Calculated properties

At the r2SCAN+rVV10 with HSE06 band edges level, a hexagonal Nb2AlC(0001) contact on orthorhombic Sr3P4(100) (remark: this method failed a lab check: a barrier's change between two metals on one substrate) shows an n-type SBH of 0.51 eV and a p-type SBH of 0.99 eV.